DFT results

compound; symmetry; case; theory; remark; result; experiment
CH4; I-43m; at 1.5 GPa; non-SCC DFTB+LJ (tight binding); doubtful; m_h* (harmonic average over directions) 5.882 m_e; -
GeIBr; C2/m; -; GLLB-SC; doubtful; m_h* (harmonic average over directions) 0.736 m_e; -
Li2BaGeO4; I-42m; -; HSE06 hybrid DFT; doubtful; m_h* (harmonic average over directions) 1.157 m_e; -
SiC; P3m1; -; DFT (PBEsol); -; "m_h* (harmonic average over directions) 0.567 m_e; median energy of optical excitations 7.180 eV"; SiC (4H, P63mc): hole mass 1 m_e (300 K)
C10H8Cl2CuI2N2; P-1; +1% uniaxial strain along [100]; r2SCAN meta-GGA; -; "m_h* (harmonic average over directions) 1.958 m_e; maximum site-projected spin moment 0.596 Bohr magnetons"; -
ScGaH4F2; I4/mmm; -; r2SCAN meta-GGA; doubtful; m_h* (harmonic average over directions) 0.531 m_e; -
Mg₂HfGeO₆; R3; +3.6% uniaxial strain along [0001]; WC; -; m_h* (harmonic average over directions) 1.498 m_e; -
IrBiS; P2₁3; -1.2% uniaxial strain along [001]; HSE06 hybrid DFT; doubtful; m_h* (harmonic average over directions) 0.361 m_e; -
C₉H₃F₂NO₂S; C2/c; -; DFT-LDA; doubtful; m_h* (harmonic average over directions) 4.180 m_e; -
ordered In₀.₅Ga₀.₅S₀.₇₅Te₀.₂₅; Pm; -; r2SCAN meta-GGA; doubtful; m_h* (harmonic average over directions) 0.763 m_e; -
BaPdO₃; P6₃/mmc; -; vdW-DF3-opt2; doubtful; m_h* (harmonic average over directions) 2.603 m_e; -
C₇H₅Br₂NO₂; P1̄; +2% uniaxial strain along [010]; r²SCAN+rVV10; -; "m_h* (harmonic average over directions) 2.555 m_e; total energy per atom referenced to zero strain 0.389 meV/atom; σ_uniaxial (tensile > 0) 0.530 GPa"; -
LiNbPtZn; F4̄3m; -; r2SCAN meta-GGA; -; "m_h* (harmonic average over directions) 0.234 m_e; Voigt–Reuss–Hill shear modulus 75.41 GPa; Hill-averaged Young's modulus 195.8 GPa; elastic stiffness coefficient c11 210.5 GPa; elastic stiffness coefficient c12 137.3 GPa"; -
Al3GaSe6; Cm; +3% biaxial strain in the (001) plane; MGGAC; -; m_h* (harmonic average over directions) 0.734 m_e; -
Ga3VO7; R3m; -; DFT (PBEsol); -; m_h* (harmonic average over directions) 2.029 m_e; -
GaAl3P2Sb2; Amm2; -2% uniaxial strain along [001]; DFT (PBEsol); -; "m_h* (harmonic average over directions) 0.212 m_e; total energy per atom referenced to zero strain 2.036 meV/atom; σ_uniaxial (tensile > 0) -1.305 GPa"; -
BaBi₂O₄; Fd3̄m; -; TASK; doubtful; m_h* (harmonic average over directions) 3.942 m_e; -
PbB2Se4; I422; -; WC; doubtful; m_h* (harmonic average over directions) 0.411 m_e; -
Y₂PdZnO₆; R3̄; -; DFT (PBEsol); -; m_h* (harmonic average over directions) 1.650 m_e; -
C₄H₆O₂; P2₁/c; at 6 GPa; rMS-RPBEl; -; m_h* (harmonic average over directions) 3.156 m_e; -
Ba2LaTaO6; R-3; +1.5% uniaxial strain along [1-100]; AM05; doubtful; m_h* (harmonic average over directions) 1.647 m_e; -
LaTaN₂O; Fmmm; -1.5% biaxial strain in the (001) plane; DFT (PBEsol); -; "m_h* (harmonic average over directions) 0.294 m_e; total energy per atom referenced to zero strain 8.322 meV/atom; mean in-plane stress (negative in compression) -6.845 GPa"; -
gahnite (ZnAl₂O₄); -; -0.5% uniaxial strain along [110]; DFT (PBEsol); doubtful; m_h* (harmonic average over directions) 0.884 m_e; -
KTaI₆; C2/m; -; rev-vdW-DF2; -; m_h* (harmonic average over directions) 1.200 m_e; -
Sc₂GeTe₄; Fd3̄m; -; DFT (PBEsol); -; "m_h* (harmonic average over directions) 0.255 m_e; Voigt–Reuss–Hill shear modulus 7.81 GPa; Hill-averaged Young's modulus 22.09 GPa; elastic stiffness coefficient c11 52.68 GPa; elastic stiffness coefficient c12 38.06 GPa"; -
Sr₂BiSbO₆; R3̄; at 4 GPa; PBEsol+D3; doubtful; m_h* (harmonic average over directions) 1.224 m_e; -
Cl; Cmce; +0.75% uniaxial strain along [100]; HSE06+D3; doubtful; m_h* (harmonic average over directions) 7.072 m_e; -
CSe₂; P4₂/mnm; -; LDA+SOC; doubtful; m_h* (harmonic average over directions) 1.183 m_e; -
ordered W₀.₇₅Mo₀.₂₅Se₁.₅Te₀.₅; Pmm2; +6.75% shear strain between [010] and [001]; optB88-vdW; -; m_h* (harmonic average over directions) 1.067 m_e; -
ScInN2; P3m1; -2.4% uniaxial strain along [0001]; r2SCAN meta-GGA; -; "m_h* (harmonic average over directions) 0.620 m_e; total energy per atom referenced to zero strain 0.766 meV/atom; σ_uniaxial (tensile > 0) -0.488 GPa"; -
Na2BiSbO4; C2; -; DFT (PBEsol); -; m_h* (harmonic average over directions) 0.925 m_e; -
Sn2Pb2GeSTe4; Imm2; +1% biaxial strain in the (001) plane; r2SCAN meta-GGA; -; "m_h* (harmonic average over directions) 0.107 m_e; total energy per atom referenced to zero strain 1.935 meV/atom; mean in-plane stress (negative in compression) 1.037 GPa"; -